Crystal & System & Theory & Remark & Shortest lattice parameter of the pseudocubic cell [Å] & Intermediate-length cell edge in the pseudocubic setting [Å] & Pseudocubic long-axis length [Å] \\
\hline
vacancy-compensated Mg-doped HfO2 (monoclinic, P21/c) with 6.25% Mg on cation sites and 3.12% vacancies on O sites & on a (111) polar-phase template at +2% epitaxial strain, in its own energetically favored orientation, one Hf30Mg2O62 quasirandom configuration & DFT-LDA & not checked against measurements & 4.895 & 5.061 & 5.237 \\
tetragonal (P42/nmc) HfO2 with Y on 9.38% of the cation sites and P on 9.38% of the cation sites & stress-free, one quasi-random Hf26Y3P3O64 cell & r²SCAN+rVV10 & not checked against measurements; the tetragonal cell is distorted, and is tetragonal only on average & 5.073 & 5.101 & 5.170 \\
3.12 cat.% La + 3.12 cat.% Ga co-doped tetragonal Hf0.5Zr0.5O2 (P42/nmc) with compensating O vacancies on 1.56% of O sites & zero stress, one Hf15Zr15LaGaO63 special quasirandom structure (SQS) & r²SCAN & not checked against measurements & 5.092 & 5.106 & 5.222 \\
monoclinic (P21/c) ZrO2 with La on 12.5% of the cation sites and compensating vacancies on 3.12% of the O sites, with the dopants filling adjacent cation planes in turn, normal to the polar phase's c axis & stress-free, Zr28La4O62 cell & r²SCAN & not checked against measurements & 5.203 & 5.277 & 5.383 \\
Si-doped monoclinic HfO2 (space group P21/c), 6.25% of cation sites, with the dopants filling adjacent cation planes one after another normal to the b axis of the polar phase & unstrained Hf30Si2O64 supercell & r²SCAN+rVV10 & not checked against measurements & 5.079 & 5.104 & 5.320 \\
vacancy-compensated Al-doped ZrO2 (monoclinic, P21/c) with 12.5% Al on cation sites and 3.12% vacancies on O sites & zero stress, one Zr28Al4O62 special quasirandom structure (SQS) & DFT-LDA & not checked against measurements & 5.023 & 5.140 & 5.203 \\
polar Pca2₁ phase of Hf0.5Zr0.5O2 with 6.25 cat.% Ge & on a (001) polar-phase template at 0% epitaxial strain, in its own energetically favored orientation, one Hf15Zr15Ge2O64 quasirandom configuration & DFT-LDA & not checked against measurements & 4.977 & 5.003 & 5.214 \\
Al-substituted Pbca HfO2 (antipolar orthorhombic), Al/(all cations) = 6.25%, compensating O vacancy site fraction = 1.56% & on a (001) polar-phase template at +1% epitaxial strain, in its own energetically favored orientation, one Hf30Al2O63 quasirandom configuration & r²SCAN & not checked against measurements & 4.951 & 5.060 & 5.296 \\